DFT results

NiAs-type titanium(II) selenide (P6_3/mmc), gallium-on-titanium substitution (Ga_Ti), 1 in 18
functional: PBEsol
density of states within about 0.4 eV of the Fermi level: 0.679 states/eV per atom

zirconium selenide (Zr3Se), thin film exposing the (110) face, about 8 Å thick, with Ti for the outermost Zr
functional: r2SCAN
density of states within about 0.2 eV of the Fermi level: 0.942 states/eV per atom
spin polarisation near the Fermi level: 9.53 %
largest spin moment on one atom: 1.233 μB

trigonal ZrPt2S3Se3 (P3m1)
functional: r2SCAN+rVV10
computed widest gap near the Fermi level: 0.552 eV
computed gap between filled and empty levels: 0.552 eV

cubic magnesium cadmium selenide (Mg3CdSe4) (P-43m)
functional: DD-r2SCANH
computed band gap: 3.7 eV

tetragonal Ni9Ge2As (P4/mmm), indium-on-germanium substitution (In_Ge), 1 in 8
functional: r2SCAN
remark: doubtful: the average over energy may be far from the value at the Fermi level itself, and can even change the other way
density of states within about 0.4 eV of the Fermi level: 0.652 states/eV per atom

B2 VRu (110) (Pm-3m), 6.3 Å film
functional: r2SCAN
mean distance to the nearest neighbour: 2.528 Å
distance between the film's outermost nuclei: 4.360 Å
shortest distance between two atoms: 2.464 Å

tetragonal intermetallic TaNbW6 (P4/mmm), molybdenum-on-tantalum substitution (Mo_Ta), 1 in 4
functional: PBEsol
substitution energy: 0.2 eV

rhombohedral niobium tungsten sulfide (Nb3WS8) (R-3m)
functional: r2SCAN+D3(BJ)
volume: 19 Å³/atom

tetragonal BaMgPF (100) (P4/nmm), 8.6 Å film
functional: HISS+SOC
computed band gap: 2.2 eV

tetragonal CaPtSiGe2 (100) (I4mm), 4.4 Å film
functional: HSE06
work function: 4.4 eV

orthorhombic GaAl3PAs3 (Pmm2), zinc-on-gallium substitution (Zn_Ga), 1 in 4
functional: r2SCAN
computed widest gap near the Fermi level: 1.659 eV
computed gap between filled and empty levels: 0.000 eV

Pb6STe5 (P-3m1), (10-10) surface, 7.8 Å film
functional: r2SCAN
ionization energy: 4.9 eV

rhombohedral NaNiAsO4 (R-3), tin-on-arsenic substitution (Sn_As), 1 in 6
functional: r2SCAN
computed gap between filled and empty levels: 0.246 eV

Sc3MnS6 (R3)
functional: r2SCAN+rVV10
density of states within about 0.4 eV of the Fermi level: 0.255 states/eV per atom
spin polarisation near the Fermi level: 98.32 %
largest spin moment on one atom: 3.918 μB

trigonal zirconium vanadium iodide (ZrVI6) (P-31m)
functional: r2SCAN+D3(BJ)
remark: not the ground state
largest spin moment on one atom: 2.647 μB

rhombohedral intermetallic Ca2Pd3Bi (R-3m)
functional: rev-vdW-DF2
density of states within about 0.4 eV of the Fermi level: 0.457 states/eV per atom
shear modulus (Hill average): 28.06 GPa
Young's modulus (Hill average): 75.32 GPa
elastic constant C11: 127.3 GPa
elastic constant C12: 47.56 GPa
elastic constant C13: 61.28 GPa

CaMg4Rh (Pmma)
functional: PBEsol
density of states within about 0.4 eV of the Fermi level: 0.538 states/eV per atom

tetragonal YCuBC (100) (P4/nmm), 8.9 Å film
functional: r2SCAN
surface energy: 2.1 J/m2

monoclinic iron(III) oxide bromide (P2/c), neutral iron vacancy (V_Fe), 24-atom cell, from the pure elements
functional: HSE06
remark: doubtful: it includes the strain energy of another functional's geometry
formation energy: 7.6 eV

Cu3Si2 (R-3m), (0001) surface, 9.8 Å film
functional: r2SCAN
surface energy: 1.8 J/m2

tetragonal intermetallic RhPd2In4 (I4/mmm)
functional: HISS
density of states within about 0.4 eV of the Fermi level: 0.358 states/eV per atom

phi-AgIn2 (I4/mcm), Ta substituting for Ag, 1 in 8
functional: r2SCAN
substitution energy: 1.4 eV

cubic strontium gold phosphide (SrAuP) (P2_13)
functional: r2SCAN
hole mass (harmonic mean over directions): 0.647 m_e

hexagonal intermetallic EuCdSn (P6_3mc)
functional: LDA+U+SOC
remark: doubtful
density of states within about 0.2 eV of the Fermi level: 0.129 states/eV per atom